{"compound": "clean cobalt (0001) surface", "system": "tricarbonyl(trimethylenemethane)ruthenium adsorbed on a full inhibitor layer of 3-hexyne (bound by hexyne → C6H9* + ½ H2; 3.4 per nm²), supercell area of 1.47 nm²", "method": "rev-vdW-DF2//r2SCAN+rVV10", "remark": "not checked against measurements", "adsorption energy of the intact molecule, negative when bound [eV]": -0.41}
{"compound": "wurtzite AlN with Zn on 16.7% of the cation sites and Ti on 16.7% of the cation sites", "system": "stress-free, one quasi-random Al32Zn8Ti8N48 cell", "method": "r2SCAN+rVV10", "remark": "this method missed its lab check", "basal-plane high-frequency permittivity ε∞,11, 3 ∥ c": 5.29, "ε∞,∥": 5.59}
{"compound": "α-cristobalite SiO2(101) with 4.9 single silanols per nm²", "system": "Hf atom (in C9H17HfN2; bonded to 2 N and 5 C, and to O of the surface) of the adsorbed product of the step O-H* + HfCp(NMe2)3 → O-Hf(C5H5)(NMe2)2* + HNMe2, coverage 0.61 per nm²", "method": "PBEsol ΔSCF on r2SCAN+rVV10 geometries", "remark": "not checked against measurements; the product may have lower forms; less sure for a transition metal in a compound", "ΔBE(Hf 4f7/2) relative to Hf bonded to 3 N and 5 C in HfCp(NMe2)3(g) [eV]": 0.85}
{"compound": "Si(100)-(2×1) with two H per dimer, one on each dimer atom", "system": "reaction TiBr4 → TiBr3* + Br* (opening one of the surface's Si-Si bonds), 1.18 nm² supercell, gas pressure 10 Pa", "method": "transition-state theory on r2SCAN+rVV10", "remark": "this method missed its lab check on sticking probabilities; the product can fall back, so it assumes a further step that takes 1 s; with estimated vibrations", "log10(r_net / s⁻¹) per site at 150 °C, competing reactions neglected": -20.2, "log10(r_net / s⁻¹) per site at 250 °C, competing reactions neglected": -19.0, "log10(r_net / s⁻¹) per site at 350 °C, competing reactions neglected": -18.1, "log10(r_net / s⁻¹) per site at 450 °C, competing reactions neglected": -17.5}
{"compound": "ionizing electron–CH3CF2 collision in the gas phase that yields the CF2 cation, a neutral CH3 fragment and 2 free electrons", "system": "parent molecule: 1,1-difluoroethyl radical", "method": "r2SCAN-D4//ωB97X-D3(BJ)", "remark": "not checked against measurements", "Eth (thermochemical, 0 K) [eV]": 13.73}
{"compound": "In-Ga-Zn oxide (amorphous, 2:1:2 metal atomic ratio)", "system": "O atom (bonded to 3 In and 1 Ga at 2.14 to 2.28 Å), quenched, defect-free, sample ID 4", "method": "r2SCAN with semicore states", "remark": "such values missed their lab check; a learned potential made the glass", "C_Q (e²qQ/h) of ¹⁷O [MHz]": 3.03}
{"compound": "SiF4 on Ir(111)", "method": "rev-vdW-DF2", "remark": "this method missed its lab check on binding energies", "harmonic Gibbs free energy of adsorption at 10 Pa and 200 °C [eV]": 0.86, "harmonic Gibbs free energy of adsorption at 10 Pa and 300 °C [eV]": 1.07, "harmonic Gibbs free energy of adsorption at 10 Pa and 400 °C [eV]": 1.27}
{"compound": "the gas-phase dissociative ionization e⁻ + Ge(NMe2)3 → Ge(NMe2)2⁺ + NMe2 + 2 e⁻", "method": "PBE0-D3(BJ)//ωB97X-D3(BJ)", "remark": "not checked against measurements", "Eth (thermochemical, 0 K) [eV]": 8.26}
{"compound": "bare Mo(110)", "system": "Cl atom (bonded to 3 Mo of the surface; one of 2 alike) of reacted SOCl2 (split into S (on Mo), O (on Mo) and 2 × Cl (on Mo)), coverage 0.89 per nm²", "method": "r2SCAN ΔSCF on r2SCAN+rVV10 geometries", "remark": "not checked against measurements; other products may be lower", "BE(Cl 2p3/2) + Φ(adsorbate-free surface) − BE(Cl 2p3/2, Cl bonded to S in SOCl2 gas) [eV]": -2.45, "initial-state component of the Cl 2p3/2 binding energy shift with respect to Cl bound to S in gaseous SOCl2, vacuum-referenced by adding the adsorbate-free surface's work function [eV]": 0.30, "final-state effect on the Cl 2p3/2 core-electron binding energy shift from Cl bonded to S in gaseous SOCl2, with energy scales aligned by adding the adsorbate-free surface's work function [eV]": -2.75}
{"compound": "coherently strained Mg film on bare TiN(100)", "method": "r2SCAN+rVV10", "remark": "this method missed its lab check on wetting", "energy cost per film atom of growing monolayer 1 from strain-free bulk metal (negative when wetting is favoured) [eV]": -0.03, "formation energy per atom of monolayer 2 relative to the unstrained bulk metal [eV]": 0.07, "formation energy per atom of monolayer 3 relative to the unstrained bulk metal [eV]": 0.07, "formation energy of the first monolayer per unit area, from the bulk metal and the bare substrate [J/m^2]": -0.06, "binding energy per atom of the first monolayer relative to free atoms (positive = bound) [eV]": 1.85}
{"compound": "antipolar orthorhombic (Pbca) ZrO2 with Ge on 6.25% of the cation sites", "system": "clamped to the polar phase's (111) plane at +3% biaxial strain, in its own lowest orientation, one quasi-random Zr30Ge2O64 cell", "method": "HSE06 on r2SCAN+rVV10 geometries", "remark": "not checked against measurements", "relative phase energy with the monoclinic film taken as zero [meV per formula unit]": 98.2}
{"compound": "Si2N2O glass", "system": "one Ar atom, single-cell bottleneck in a ring containing 5 silicon, 4 nitrogen and 1 oxygen atoms, center-to-nearest-atom distance 1.82 Å in the pristine glass, closest approach 2.37 Å between Ar and O", "method": "PBE0-D3(BJ) on r2SCAN+rVV10 geometries", "remark": "not checked against measurements; a learned potential made the glass", "percolation barrier for permeation through the glass, measured from the free gas [eV]": 5.39, "activation energy for diffusion, from the most stable site to the top of the easiest path through the glass [eV]": 5.23}
{"compound": "Ru(0001), with a quarter layer of O in hcp hollows (2×2)", "system": "Cl atom (in C2H6ClSi; bonded to Si, and to Ru of the surface) of reacted SiMe2Cl2 (split into C2H6ClSi (on O and Ru) and Cl (on Ru)), coverage 0.99 per nm²", "method": "r2SCAN ΔSCF on r2SCAN+rVV10 geometries", "remark": "not checked against measurements; other products may be lower", "core-level Cl 2p3/2 binding-energy shift (relative to Cl bonded to Si in gaseous SiMe2Cl2, after adding the adsorbate-free surface's work function) [eV]": -1.06, "initial-state part of the Cl 2p3/2 shift (relative to Cl bonded to Si in gaseous SiMe2Cl2, after adding the adsorbate-free surface's work function) [eV]": 1.40, "final-state (screening) part of the Cl 2p3/2 shift (relative to Cl bonded to Si in gaseous SiMe2Cl2, after adding the adsorbate-free surface's work function) [eV]": -2.46}
{"compound": "the reaction SiBr2I2* → SiBr2I* + I* on Si-terminated C54-TiSi2(111)", "method": "harmonic transition-state theory on rev-vdW-DF2", "remark": "this method missed its lab check on barriers", "log₁₀ of the forward rate constant kf (s⁻¹) at 200 °C": 12.0, "log₁₀ of the forward rate constant kf (s⁻¹) at 300 °C": 12.2, "log₁₀ of the forward rate constant kf (s⁻¹) at 400 °C": 12.3, "log10(k_rev/s⁻¹) at 300 °C, per site at unit coverages": 0.9, "log10 of the reactive sticking coefficient at 300 °C": -0.2}
{"compound": "a 5-atom Pt cluster on bare β-Si3N4(0001)", "system": "unreacted with the surface", "method": "r2SCAN+rVV10", "remark": "this method missed its lab check; the surface is metastable, as it has a lower form", "energy of the heaped or upright form less the flat-lying form [eV]": 0.72}
{"compound": "alpha-Al2O3", "space_group": "R-3c", "system": "fluorine interstitial (F_i), charge state -1, free-carrier scattering neglected, defect concentration 1 × 10²⁰ cm⁻³, directionally averaged", "method": "HSE06 (partly with r2SCAN force constants) + T-matrix and Boltzmann transport", "remark": "the same calculation in r2SCAN missed its lab check on dopants that give free carriers; the defect's scattering is probably a little low", "lattice thermal conductivity κL at 300 K for a boundary mean free path of 20 nm [W/(m K)]": 11.0, "lattice thermal conductivity κL at 300 K for a boundary mean free path of 100 nm [W/(m K)]": 17.7, "lattice thermal conductivity κL at 300 K for a boundary mean free path of 1000 nm [W/(m K)]": 26.2}
{"compound": "adsorbate-free cubic-phase TaN(100) with structural distortion", "system": "C atom (bonded to 3 H and C; one of 2 alike) of intact adsorbed iPrOH, coverage 0.65 × 10¹⁴ cm⁻²", "method": "r2SCAN ΔSCF on r2SCAN+rVV10 geometries", "remark": "not checked against measurements; the thin slab distorts; the surface is metastable, as it has a lower form; the slab is probably too thin, so it may be 0.4 eV off", "initial-state part of the C 1s shift (relative to C bonded to 3 H and C in gaseous iPrOH, after adding the adsorbate-free surface's work function) [eV]": 0.77}
{"compound": "interfacial Zn in the Ru(0001)/Ti-TiN(111) coincidence interface (Ti-terminated TiN)", "system": "solute coverage 1 atom per 1.01 nm², 16:13 coincidence cell, 13.9° rotation, TiN strained 0.3% and 0.3%", "method": "r2SCAN meta-GGA", "remark": "not checked against measurements; an idealized interface, with no sites tried inside the TiN", "minimum segregation energy over all sites, relative to a substitutional site in bulk Ru (negative if bound) [eV]": -0.53}
{"compound": "cubic GaAs", "system": "germanium interstitial (Ge_i), minimum-energy geometry along the jump path", "method": "r2SCAN meta-GGA", "remark": "this method missed its lab check", "ΔV_rel (q = +2, EF = EV) [Å3]": 23.4, "relaxation volume ΔV_rel of the +2 charge state, Fermi energy at the conduction band edge [Å3]": 58.8}
{"compound": "indium zinc oxide (amorphous, 1 In per 3 Zn)", "system": "Zn atom (neighbours O at 1.97, 1.97, 2.00 and 2.04 Å; nearest metal Zn at 2.87 Å; 3.69 Å from the defect) at an O vacancy (charge +2; the missing O was bonded to 3 In and 1 Zn; nearest metals In at 2.0 Å, In at 2.2 Å, In at 2.6 Å, Zn at 2.8 Å and Zn at 2.9 Å)", "method": "LAK ΔSCF on r2SCAN geometries", "remark": "not checked against measurements; a learned potential made the glass; includes a lasting rearrangement of the glass; without the cell's charged background, about 0.2 eV higher per unit of positive charge", "Zn 2p binding energy relative to the average for zinc in the defect-free film [eV]": 0.10}
{"compound": "gas-phase electron-impact dissociative ionization SnF3(OH) + e⁻ → F⁺ + SnF2(OH) + 2e⁻", "method": "B2GP-PLYP-D3(BJ)//ωB97X-D3(BJ)", "remark": "not checked against measurements", "Eth (thermochemical, 0 K) [eV]": 21.95}
{"compound": "Mo3Cu2Se4", "space_group": "P-1", "system": "r²SCAN geometry, a < b < c setting", "method": "GGA-PBEsol", "resistivity scaling figure of merit ρλ (constant-λ approximation, from orientation-averaged σ) [×10⁻¹⁶ Ω m²]": 71.8}
{"compound": "amorphous SiBCN with 8% H (modelled as Si28B24N54C8H10)", "system": "reaction Si-C + HBr → Si-Br + H-C of one molecule with one Si-C bond, at the bond with the lowest transition state found", "method": "r2SCAN+rVV10", "remark": "barely checked against measurements; the glass is a bond-switching model; this glass's gap and easiest reactions may be those of defects; probably about 0.2 eV too low, to judge by coupled cluster on molecules; the molecule may have easier ways to react", "barrier to reaction from the molecule's energetically most favourable state beside the bond [eV]": 1.60}
{"compound": "surface-hydroxylated m-HfO2(-111) (2.3 OH_t and 2.3 OH_br per nm²)", "system": "Mo atom (bonded to 6 F, and to 2 O of the surface) of intact adsorbed MoF6, coverage 0.76 × 10¹⁴ cm⁻²", "method": "r2SCAN+rVV10", "remark": "partly dissociated, with a bond stretched by over 18%", "min. Mo-F bond distance [Å]": 1.83, "longest Mo–F bond length [Å]": 2.17, "minimum Mo–O bond distance to the substrate [Å]": 1.94, "largest Mo(adsorbate)–O(surface) bond distance [Å]": 1.95, "height above the topmost non-hydrogen atom of the adsorbate-free surface [Å]": 0.8}
{"compound": "AlTiN2", "space_group": "I41/amd", "system": "copper diffusing by the vacancy mechanism, alloy with ordered site occupancy, diffusing atom at a N lattice site, forming a pair with a missing N atom", "method": "r2SCAN meta-GGA", "remark": "this method missed its lab check; diffusion in real samples may be far faster", "diffusion activation energy at the equilibrium vacancy concentration, N2 reference [eV]": 6.83}
{"compound": "t-PbTiO3(001) (space group P4mm) between Ir-terminated IrAl(001) electrodes in short circuit", "system": "16 cation planes thick, ending in TiO2 below and PbO above, CsCl-type IrAl strained to fit the film, abrupt single-domain model, polarized away from the top interface, at the interface that the polarization points toward", "method": "r2SCAN+rVV10", "remark": "not checked against measurements; the electrode is strained by up to 8.3%", "vertical distance between the outermost film cations and the electrode's surface plane [Å]": 1.88, "buckling Δz of the first electrode plane [Å]": 0.01, "σ_Bader (electrode half next to the interface) [e/nm²]": -1.00, "average net Bader charge of the outermost O in the film [e]": -1.18, "maximum height of the film's O atoms above its outermost cation plane [Å]": -0.28}
{"compound": "Mo(OH)Cl4(ads) → MoOCl4(ads) + H(ads) on Si-terminated tetragonal MoSi2(112)", "method": "harmonic transition-state theory on RPBE//rev-vdW-DF2", "log₁₀ of the forward rate constant kf (s⁻¹) at 200 °C": 3.5, "log₁₀ of the forward rate constant kf (s⁻¹) at 300 °C": 5.2, "log₁₀ of the forward rate constant kf (s⁻¹) at 400 °C": 6.4}
{"compound": "HfO2/nitrided SiO2 on Si(001)", "system": "N atom (bonded to 2 Si at 1.67 to 1.74 Å and 1 Hf at 2.22 Å; 0.1 Å into the amorphous HfO2 from the SiO2/HfO2 interface nearest the channel's lower face) in a stack", "method": "r2SCAN ΔSCF on HSE06 geometries", "remark": "atoms' shifts narrowly missed their lab check; one small model of the interface", "E_VBM(Si) − ECL(N 1s), calibrated to one experimental line [eV]": 396.82}
{"compound": "Janus WSSe homobilayer with atomic sequence S-W-Se-Se-W-S and stacking sequence AbA BcB from bottom to top", "system": "stacking written from the bottom layer up, anion sites capitalized, field-effect doping with two symmetric gates, 300 K electronic temperature, no relaxation upon doping, top vacuum referenced to bottom vacuum, both extrapolated to the midpoint between the two surface atomic planes", "method": "rev-vdW-DF2 with spin-orbit coupling", "remark": "the same calculation in r2SCAN+rVV10 missed its lab check", "potential step at an n-type carrier density of 3×10¹³ cm⁻² [mV]": -10.6}
{"compound": "amorphous In-Ga-Zn oxide (In:Ga:Zn = 1:4:1)", "system": "In atom (bonded to 5 O; 3.11 Å from the defect) at an O vacancy holding two H (charge +2; as one H on metal and a hydroxyl; the missing O was bonded to 3 Ga; nearest metals Ga at 1.8 Å, Ga at 2.4 Å, Ga at 2.8 Å, Ga at 2.9 Å and Ga at 3.1 Å)", "method": "r2SCAN meta-GGA", "remark": "not checked against measurements; a learned potential made the glass; without the cell's charged background, about 0.2 eV higher per unit of positive charge; with the core hole its sign may differ", "In 1s binding energy shift without final-state effects, relative to the In average in the defect-free film [eV]": 0.23, "change in the atom's initial-state In 1s binding energy on introducing the defect [eV]": 0.61}
{"compound": "wurtzite GaN", "system": "silicon-hydrogen pair (Si_Ga–H_i), charge 0, Cs symmetry, local vibrational mode: the 9th highest of 11, in a phonon gap", "method": "r2SCAN meta-GGA", "remark": "its lab check passed, but had no case like this", "Δω_harm (²⁸Si→³⁰Si at defect Si) [1/cm]": -6.6}
{"compound": "indium gallium oxide (amorphous, 2 In per 1 Ga)", "system": "O atom (bonded to 3 In and 1 Ga; 3.28 Å from the defect) at an O vacancy (charge 0; the missing O was bonded to 4 In; nearest metals In at 1.9 Å, In at 2.1 Å, In at 2.2 Å, In at 2.6 Å and In at 3.6 Å)", "method": "HSE06 on r2SCAN geometries", "remark": "such values missed their lab check; a learned potential made the glass; it may ionize in a larger cell", "C_Q (e²qQ/h) of ¹⁷O [MHz]": 1.61}